DFT results

Crystal & Symmetry & Functional & Result \\
\hline
SnPdNb$_6$ & Cmmm, #65 & r2SCAN & Nb 4d partial density of states at the Fermi level per eV per Nb atom 0.91; Pd 4d partial density of states at the Fermi level per eV per Pd atom 0.51; Sn 5s partial density of states at the Fermi level per eV per Sn atom 0.025; Sn 5p partial density of states at the Fermi level per eV per Sn atom 0.19 \\
Y$_3$As$_2$Te & P-3m1, #164 & r2SCAN+rVV10 & real part ε$_1$ of the complex permittivity for 633 nm light 7.4; optical dielectric constant (imaginary part, 633 nm) 4.4 \\